Calculated properties

When Ag on Zn's site next to N on O's site in wurtzite ZnO [P63mc] (charge -1, spin 1/2, about C3v symmetry, nucleus: N with 3 Zn at 1.92 Å and 1 Ag at 2.14 Å, part of the defect and with the most spin) is calculated with HSE06, the principal ¹⁴N hyperfine value (smallest in size) is -5.86 MHz, the principal ¹⁴N hyperfine value (middle in size) is -5.86 MHz, the principal ¹⁴N hyperfine value (largest in size) is 75.8 MHz and the core-polarization part of the isotropic ¹⁴N hyperfine coupling is -28.2 MHz.

We ran HSE06 on a complex of Mg substituting for Al and Ge substituting for Al in 2H-AlN (charge +1, spin 1/2, about Cs symmetry, nucleus: N with 4 Al at 1.88 to 1.90 Å, 2.9 Å from the atom with the most spin) and found that its principal ¹⁴N hyperfine value (smallest in size) is -0.90 MHz, its principal ¹⁴N hyperfine value (middle in size) is -0.94 MHz, its principal ¹⁴N hyperfine value (largest in size) is 9.21 MHz and its core-polarization part of the isotropic ¹⁴N hyperfine coupling is -3.27 MHz.

We ran HSE06 on an interstitial Ag atom in β-Si3N4 (charge 0, spin 1/2, about C3h symmetry, nucleus: N with 3 Si at 1.73 to 1.74 Å, 5.23 Å from the atom with the most spin, mean of 3 alike) and found that its principal ¹⁴N hyperfine value (smallest in size) is 1.08 MHz, its principal ¹⁴N hyperfine value (middle in size) is 1.11 MHz, its principal ¹⁴N hyperfine value (largest in size) is 1.33 MHz and its core-polarization part of the isotropic ¹⁴N hyperfine coupling is -0.01 MHz.

When N on O's site next to N on O's site in hexagonal La2O3 [P-3m1] (charge +1, spin 1/2, on the O site with 6 La at a mean 2.73 Å and the O site with 4 La at a mean 2.39 Å, about Cs symmetry, nucleus: N with 1 N at 1.36 Å and 6 La at 2.65 to 2.94 Å, part of the defect and with the most spin) is calculated with HSE06 (remark: this charge is never the stable one), the principal ¹⁴N hyperfine value (smallest in size) is -6.68 MHz, the principal ¹⁴N hyperfine value (middle in size) is -9.22 MHz, the principal ¹⁴N hyperfine value (largest in size) is 58.8 MHz and the core-polarization part of the isotropic ¹⁴N hyperfine coupling is -22.7 MHz.

When a complex of F substituting for N and Ca substituting for Ga in alpha-GaN (charge 0, spin 1/2, about C1 symmetry, nucleus: N with 4 Ga at 1.93 to 1.95 Å, 4.84 Å from the atom with the most spin) is calculated with HSE06 (remark: this charge is never the stable one), the principal ¹⁴N hyperfine value (smallest in size) is 4.19 MHz, the principal ¹⁴N hyperfine value (middle in size) is 4.19 MHz, the principal ¹⁴N hyperfine value (largest in size) is 5.61 MHz and the core-polarization part of the isotropic ¹⁴N hyperfine coupling is -0.38 MHz.

When a complex of a missing B atom and O substituting for N in h-BN [P63/mmc, No. 194] (at the measured lattice, charge 0, spin 1, about C2v symmetry, nucleus: N with 3 B at 1.44 to 1.46 Å, 2.37 Å from the atom with the most spin, mean of 2 alike) is calculated with HSE06, the principal ¹⁴N hyperfine value (smallest in size) is 5.76 MHz, the principal ¹⁴N hyperfine value (middle in size) is 5.77 MHz, the principal ¹⁴N hyperfine value (largest in size) is 10.0 MHz and the core-polarization part of the isotropic ¹⁴N hyperfine coupling is -1.18 MHz.

We ran HSE06 on Co substituting for Si in Si2N2O [Cmc21, No. 36] (charge -1, spin 2, about C1 symmetry, nucleus: N with 2 Si at 1.68 Å and 1 Co at 1.88 Å, 1.88 Å from the atom with the most spin, mean of 2 alike) and found that its principal ¹⁴N hyperfine value (smallest in size) is 5.72 MHz, its principal ¹⁴N hyperfine value (middle in size) is 8.31 MHz, its principal ¹⁴N hyperfine value (largest in size) is 10.5 MHz and its core-polarization part of the isotropic ¹⁴N hyperfine coupling is -2.11 MHz.